[PBE0-D3(BJ)/SMD//B3LYP-D4] Si–N bond cleavage by HF together with H3O⁺ in the silicon nitride cluster model Si(NH2)3-NHSiH3 in aqueous solution, explicit solvation by 3 extra waters, 1 molar etchant in preassociated form, associative channel (remark: this method missed its lab check): Gibbs free energy of the third intermediate (adduct) relative to the separated reactants at 25 °C = -151.5 kJ mol⁻¹, G_rel of the 4th intermediate (adduct, 25 °C, separated reactants as reference) = -111.1 kJ mol⁻¹, Gibbs energy of the hydrogen-transfer transition state TS5 referenced to infinitely separated reactants at 25 °C = -107.7 kJ mol⁻¹, Gibbs free energy of the fifth intermediate (adduct) relative to the separated reactants at 25 °C = -111.9 kJ mol⁻¹, ΔG‡ of the Si-N bond-breaking transition state TS6 with respect to the separated reactants at 25 °C = -95.7 kJ mol⁻¹, ΔG of the product complex vs. separated reactants (25 °C) = -187.2 kJ mol⁻¹
[ωB97M-V/SMD//B3LYP-D4] Nb–N bond cleavage in NbO(OH)2-NHNbO(OH)2 (a cluster model of an oxidized niobium nitride surface) by H3PO4 in aqueous solution, extra explicit waters: 3, etchant: 1 M, path: new group binds to the metal first (remark: this method missed its lab check; includes the metal's uptake of water; the metal may hold too few waters; forms with a further bridge, which can be much lower, were left out): IM3 free energy (ΔG) measured from the separate reactants at 25 °C with a new group other than water attached to the metal before bond cleavage = -87.8 kJ mol⁻¹, G(TS4) − G(separated reactants) for Nb-N cleavage at 25 °C = -74.9 kJ mol⁻¹, ΔG of the product complex vs. separated reactants (25 °C) = -131.9 kJ mol⁻¹
[ωB97M-V/SMD//B3LYP-D4] Si-N bond breaking by HF(aq) in SiCN modeled as a Si(CH3)(NH2)2-NHSiH3 cluster, associative pathway, 3 additional explicit waters, etchant concentration 1 mol/L (remark: this method missed its lab check): Gibbs free energy of the third intermediate (adduct) relative to the separated reactants at 25 °C = -47.4 kJ mol⁻¹, ΔG(TS4) vs. separated reactants (Si-F formation, 25 °C) = -10.9 kJ mol⁻¹, G_rel of the 4th intermediate (adduct, 25 °C, separated reactants as reference) = -42.8 kJ mol⁻¹, Gibbs free energy of the fifth intermediate (adduct) relative to the separated reactants at 25 °C = 0.2 kJ mol⁻¹, Gibbs energy of the sixth transition state relative to the separated reactants (H transfer, 25 °C) = 1.9 kJ/mol, ΔG(INT6) vs. separated reactants (adduct, 25 °C) = -10.9 kJ mol⁻¹
[ωB97M-V/SMD//B3LYP-D4] Si-N bond breaking in silicon nitride (modeled by the cluster SiF3-N(SiH3)2) by an aqueous etchant of HF plus H3PO4, explicit solvation by 3 extra waters, 1 molar etchant in preassociated form, associative channel (remark: this method missed its lab check): Gibbs free energy of the third intermediate (adduct) relative to the separated reactants at 25 °C = -24.4 kJ mol⁻¹, G(TS4) − G(separated reactants) for Si-N cleavage at 25 °C = -9.6 kJ mol⁻¹, ΔG of the product complex vs. separated reactants (25 °C) = -33.8 kJ mol⁻¹